Calculated properties

Within PET-OMAD-S (machine-learned potential), a (112̄0) slab of PdAuCuSn₂ in #156 (6.7-Å-thick slab) is found to have a γ_surf of 0.79 J/m2.